| formula | case | theory | shortest Co-Co internuclear distance in the cluster [angstrom] | shortest adsorbate–O(surface) distance [angstrom] | sum of the Bader charges of the cluster atoms [e] | net Hirshfeld spin moment of the cluster [μB] | energy to detach the cluster from the support with its shape held frozen (positive if bound) [eV] |
|---|---|---|---|---|---|---|---|
| Co_2 on clean monoclinic HfO2(-111) | lowest flat-lying form | r²SCAN+rVV10 | 2.40 | 1.99 | 0.28 | 4.1 | 3.61 |